Simulation summary

1. C₁₀H₁₃NO₄ (space group P1̄, triclinic): r²SCAN+rVV10 formation enthalpy -0.4 eV atom⁻¹
2. Be3 P2 (space group P4₂/nmc, tetragonal): r2SCAN meta-GGA hole effective mass in the ab plane 0.38 m_e, effective hole mass along the crystallographic c axis 0.39 m_e